compound; space group; system; functional; remark; result
half-Heusler MgPtSb; F-43m; -; r2SCAN; not checked against measurements; "Mg s-state weight in the summed PDOS at EF 2 %; percentage Mg p character of the projected density of states at the Fermi level 5 %; Pt s-state weight in the summed PDOS at EF 3 %; percentage Pt p character of the projected density of states at the Fermi level 9 %; Pt d-orbital share of the PDOS at EF 25 %; Sb s-state weight in the summed PDOS at EF 3 %"
amorphous SiO2 on amorphous InGaZnO4; -; "O atom (bonded to 1 H at 1.00 Å, 1 Si at 1.68 Å and 1 Ga at 2.15 Å; bonded to the added H; 0.6 Å into the amorphous InGaZnO4 from the interface) at interstitial H (charge +1; at the interface) in a stack"; HSE06 ΔSCF; "atoms' shifts narrowly missed their lab check; one small model of the interface; includes a wider rearrangement of the stack"; EB − ⟨EB⟩ for O 1s (average taken inside the amorphous InGaZnO4 without the defect) 2.00 eV
interstitial Fe inside the layer in free-standing monolayer 2H-WSe2; -; -; HSE06; "the same atoms are lower as another defect; such values missed their lab check"; "(0/−1) thermodynamic transition level above the valence band edge 1.72 eV; (0/−1) thermodynamic transition level below the conduction band edge 0.36 eV; charge-state transition energy E(0/-1) on the absolute vacuum scale -3.76 eV"
alpha-quartz SiO2; P3221; vacancy of Si next to interstitial H, charge -1, C1 symmetry, atom: the defect's O, with 1 O and 1 Si as neighbours; r2SCAN; may depend on the cell's size and k-points; O-O-Si angle 123 deg
Cu(111) (clean surface); -; "reaction IMe → C5H7N2* + H* (by C-H scission; IMe = 1,3-dimethylimidazol-2-ylidene), supercell area 0.88 nm², p_gas = 10 Pa"; transition-state theory on optB88-vdW//r2SCAN+rVV10; "r2SCAN+rVV10 missed its lab check on sticking probabilities; assumes that the H is carried off"; "log10 of net reaction events per site per second at 150 °C, disregarding competing reactions -0.9; log10 of net reaction events per site per second at 250 °C, disregarding competing reactions 1.6; log10 of net reaction events per site per second at 350 °C, disregarding competing reactions 2.1; log10 of net reaction events per site per second at 450 °C, disregarding competing reactions 1.8"
pseudomorphic V on clean ZrN(100); -; 1 monolayer; r2SCAN+rVV10; -; "work function (WF) 3.25 eV; min. distance, first deposited layer to substrate nitrogen atoms 2.02 angstrom; first-layer Bader charge per atom 0.14 e; absolute Hirshfeld spin moment per atom of the top layer 2.76 μB; d-band center of the topmost atomic layer (EF = 0) 1.23 eV"
substitutional H on an O site in amorphous indium zinc oxide (In/Zn = 1/2); -; average over sites; DD-PBE0; "a learned potential made the glass; not checked against measurements; leaves out levels buried in the valence band, so may be too shallow; some of its traps are shallow in r2SCAN, and may ionise in a larger cell"; occupied KS defect level relative to the CBM, charge state -1 -0.98 eV
aq. reaction producing Si(OH)3(NH2) + SiH4 from NH3 + Si(OH)3(SiH3); -; pure water as a continuum only, non-dissociated solutes at 1 mol/L; r2SCAN-D4/SMD//B3LYP-D4; checked against only a few measurements; Gibbs free energy change for the reaction at 25 °C -77.2 kJ mol⁻¹
am-Al2O3 with a surface OH concentration of 7.2 per nm²; -; "C atom (bonded to 3 H and Si; one of 3 alike) of intact adsorbed SiMe3(NMe2), 0.90 nm⁻² coverage"; PBEsol ΔSCF on r2SCAN+rVV10 geometries; "its lab check passed, but had no case like this; one small patch, and a learned potential made the glass; the surface is metastable, as it has a lower form"; C 1s XPS binding energy referred to the vacuum level of the surface before adsorption and calibrated to a single measured peak 289.69 eV
otherwise H-covered Si(001)-(2×1) with SB steps (nonrebonded); -; "reaction SiH2CH3* + H* → SiH2* + CH4(g) (elimination from an adsorbed fragment; the group's CH3 leaves with the other site's H) at two neighbouring atoms of a step's edge (Si-SiH2CH3 and Si-H), surface supercell of 4.73 nm²"; transition-state theory on HSE06-D3(BJ)//r2SCAN+rVV10 with a ωB97M-V cluster correction; not checked against measurements; "log10 of the rate coefficient for crossing the barrier, in s⁻¹, at 400 °C -10.1; log10 of the rate coefficient for crossing the barrier, in s⁻¹, at 600 °C -4.8; log10 of the rate coefficient for crossing the barrier, in s⁻¹, at 800 °C -1.6; log10 of the rate coefficient for crossing the barrier, in s⁻¹, at 1000 °C 0.7"
the gas-phase reaction Ru(C2H5)Cp(CO)2 + Si(NH2)4 → Ru(NHSi(NH2)3)(C2H5)(CO)2 + CpH; -; "second reactant: a molecular model of an amino group; surface modeled: silicon nitride"; ωB97X-D3(BJ); -; "distance between the Ru and C atoms of the reacting bond in the first reactant 2.25 angstrom; Mayer bond order of the first reactant's reacting ruthenium–carbon bond 1.82; Hirshfeld charge of Ru in the first reactant 0.33 e; r(H-N) for the reacting bond of reactant 2 1.01 angstrom; H–N Mayer bond order in the second reactant (reacting bond) 0.95"
the reaction Rh(Cp)* + H* → Rh* + CpH* on Rh(111); -; -; harmonic transition-state theory on RPBE//rev-vdW-DF2; "the path may rise further; a lower path, on which other bonds change too, may exist; only an estimate, as no saddle converged"; "200 °C forward rate constant per site at unit coverages, log10(k/s⁻¹) -6.5; 300 °C forward rate constant per site at unit coverages, log10(k/s⁻¹) -3.0; 400 °C forward rate constant per site at unit coverages, log10(k/s⁻¹) -0.6; base-10 logarithm of the per-site reverse rate constant in s⁻¹ at 300 °C and unit coverages 9.4"
surface reaction Hf(NH)Cl4_ads → Hf(NH)Cl3_ads + Cl_ads on HfN(100), Hf/N termination; -; -; RPBE//rev-vdW-DF2; "this method puts whole depositions too far uphill; the program warned about an electronic state"; energy of reaction with all species adsorbed separately -0.41 eV
self-trapped holes (a peroxide at charge +2) in amorphous In-Ga-Zn oxide (In:Ga:Zn = 3:1:2); -; on atoms within a few Å of an O site at the top of the valence band, originally bonded to Ga at 1.97 Å, Zn at 1.97 Å, Zn at 2.01 Å, Zn at 2.03 Å; r2SCAN; "a learned potential made the glass; not checked against measurements, and a related check on crystals missed; one site in one model; the holes would rather be in the valence band"; "(+2/0) thermodynamic transition level below the conduction band edge 1.25 eV; (+2/0) thermodynamic transition level above the valence band edge -0.11 eV"
antipolar Pbca phase of HfO2 with Mn substituted on 6.25% of the cation sites and 3.12% of the O sites vacant for charge compensation; -; stress-free, Hf30Mn2O62 SQS supercell, one configuration; r2SCAN; not checked against measurements; ΔE relative to the polar Pca2_1 phase -14.4 meV per formula unit
amorphous InGaZnO4 generated with a cooling rate of 3 K/ps; -; "O atom (neighbours Ga at 1.90 Å (which has 3 O), Zn at 1.95 Å (4 O), Zn at 2.02 Å (4 O), Zn at 2.04 Å (4 O); 2.84 Å from the defect) at an O vacancy (charge +1; the missing O was bonded to 1 Ga and 3 Zn; nearest metals Ga at 1.8 Å, Zn at 2.1 Å, Zn at 2.9 Å, Zn at 3.1 Å and Ga at 3.3 Å)"; HSE06 on r2SCAN geometries; "not checked against measurements; a learned potential made the glass; it may ionize in a larger cell; this form is never the stable one in HSE06"; "A_iso(¹⁷O) -69.7 MHz; ¹⁷O hyperfine coupling Axx (smallest-magnitude principal value) -57.5 MHz; principal value of A(¹⁷O) with the second-largest magnitude -57.8 MHz; ¹⁷O hyperfine principal value (largest in magnitude) -93.8 MHz"
C; Fd-3m; Nb on C's site, charge -1, 2 unpaired electrons, no free-carrier scattering, 1e20 defects/cm³; r2SCAN + T-matrix and Boltzmann transport; "this method missed its lab check on dopants that give free carriers; leaves out scattering by the defect's spin or reorientation"; "average phonon-defect relaxation rate 1/τ at 4 THz, mass mismatch only 3.0 ns⁻¹; average phonon-defect relaxation rate 1/τ at 6 THz, mass mismatch only 35 ns⁻¹; average phonon-defect relaxation rate 1/τ at 8 THz, mass mismatch only 520 ns⁻¹; average phonon-defect relaxation rate 1/τ at 12 THz, mass mismatch only 150 ns⁻¹; average phonon-defect relaxation rate 1/τ at 16 THz, mass mismatch only 66 ns⁻¹; average phonon-defect relaxation rate 1/τ at 24 THz, mass mismatch only 76 ns⁻¹"
amorphous TiO2 film surface with an areal OH density of 4.1/nm²; -; reaction O-H* + HfCl4 → O-HfCl3* + HCl, supercell area 1.46 nm², p_gas = 10 Pa; transition-state theory on optB88-vdW//r2SCAN+rVV10; "not checked against measurements; one patch of a glass that a learned potential made; with estimated vibrations"; "Arrhenius-form activation energy for release of the gaseous product from the surface at 250 °C 0.51 eV; log10 of the desorption rate constant of the gaseous product in s⁻¹ at 250 °C 10.9"
Si44N62H26 supercell representing amorphous SiN:H with 20 at% H; -; one Ne atom, lowest-energy interstitial site of one cell, centre 2.94 Å from the nearest pristine host atom, shortest contact with the host Ne···H 2.94 Å; PBE0-D3(BJ) on r2SCAN+rVV10 geometries; "not checked against measurements; the glass is a bond-switching model"; solution energy (relative to the free gas, negative if bound) -0.10 eV
the gas-phase dissociation RhCp(chd)⁻ (rearranged) → Rh(chd)⁻ + Cp; -; chd: 1,3-cyclohexadiene; ωB97M-V//ωB97X-D3(BJ); "not checked against measurements; the ion is at best metastable"; ΔE_diss(0 K) 3.88 eV
B4 zinc oxide; -; manganese replacing zinc (MnZn), charge +1, spin 2, about Cs symmetry, nucleus: Mn with 4 O at 1.88 to 1.94 Å, part of the defect and with the most spin; HSE06; "transition-metal guests' couplings missed their lab check; the orbital term is left out, and may be large"; "isotropic part of the manganese-55 hyperfine interaction -124 MHz; ⁵⁵Mn anisotropic hyperfine coupling b (A∥ = a + 2b) 25.3 MHz"
Mo (molybdenum); Im-3m, cubic; substitutional yttrium dopant (YMo); RPBE + defect scattering theory; -; dρ_0/dc (c → 0) 2.92 μΩ cm per at.%
reaction SiHBr2* → SiHBr* + Br* on Si-terminated ZrSi2(021) (axes c < a < b); -; -; rev-vdW-DF2; -; "transition-state Br–Si bond length for the bond being broken 2.86 angstrom; absolute value of the transition-state imaginary frequency, frozen slab 26 cm⁻¹; net charge on the adsorbate at the saddle point (Bader partitioning) -0.81 e; ΔZPE‡ (forward) -0.05 eV"
gaseous Se(SiH3)Cl; -; name: chloro(silyl)selenium; ωB97M-V//ωB97X-D3(BJ); -; "Se 4p weight in the hole orbital created by vertical ionization 77 %; Cl 3p weight in the hole orbital created by vertical ionization 17 %; H 1s weight in the hole orbital created by vertical ionization 5 %; RMS radius of the orbital vacated by vertical ionization 1.7 angstrom"
the reaction SiCl2I* → SiClI* + Cl* on Si-terminated NiSi2(111); -; -; rev-vdW-DF2; not checked against measurements; energy of reaction with all species adsorbed separately -0.02 eV
the aqueous half-reaction [SeO2(OH)2] + 2 H⁺ + 2 e⁻ ⇌ [SeO(OH)2] + H2O; -; -; ωB97M-V/SMD//B3LYP-D4 with 12 explicit outer waters; "the method's mean absolute error on like measurements is 0.19 V; a structure keeps a stray imaginary mode; a species often fell apart among outer waters"; E° vs SHE 1.08 V
Si2H6 on the hydroxylated (111) surface of cubic bixbyite Y2O3, 3.1 bridging OH nm⁻²; -; 0.52 intact molecules per nm²; RPBE-D3//r2SCAN+rVV10; not checked against measurements; energy of adsorption, negative when adsorption is favorable -0.74 eV
surface reaction Co(CH2CHCH2)(ads) → Co(CH2CHCH)(ads) + H(ads) on Co/Si-terminated CoSi(100) with 15.4 Si adatoms per nm²; -; A = 1.17 nm²; optB88-vdW//rev-vdW-DF2; "this method puts whole depositions too far uphill; the surface itself rearranges; the layer rearranges into a higher form than its reference, and a lower one may exist"; energy of reaction with all species adsorbed separately 0.16 eV
wurtzite AlN doped with Be on 6.25% of cation sites and charge-compensated by vacancies on 2.08% of the N sites; -; zero pressure, single Al45Be3N47 SQS realization, uniform (no nucleation or domain walls) switching through the layered hexagonal structure; r2SCAN; not checked against measurements; "energy barrier to polarisation reversal, ΔEb 195.0 meV per formula unit; energy of the switched state referenced to the as-built state, dopants staying on the same sites -0.7 meV per formula unit; spontaneous polarisation along c, taken as half the switched charge 130.0 μC cm⁻²"
SiH2OC(CH3)(CHC(CH3)(O)) on Ir(111); -; -; rev-vdW-DF2; "this method missed its lab check; a pose with a barely broken bond is lower; some starts fell apart, so it may be short-lived"; formation energy with CH4(g), H2O(g), SiH4(g) and H2(g) as reference species 2.35 eV
Br in place of one Ru atom in the top plane of the Ru(10-11) surface; -; Br relaxes off the site; rev-vdW-DF2; -; "Br height above the topmost atoms of the clean surface 1.58 angstrom; off-site displacement of Br 1.97 angstrom; distance from the bromine atom to its nearest ruthenium neighbor 2.54 angstrom; q_Bader(Br) -0.34 e; max. host atom displacement 0.06 angstrom"
gas-phase reaction Se(OEt)2 + NH3 → Se(NH2)(OEt) + EtOH; -; -; ωB97M(2)//PBE0-D3(BJ); not checked against measurements; reaction enthalpy ΔHr at T = 298 K 0.3 kJ mol⁻¹